Calculated properties

At the CHGNet 0.3.0 (machine-learned potential) level, CHfK4O6 (Imm2) (remark: without LO-TO splitting) shows a highest zone-center phonon of 1353 cm⁻¹.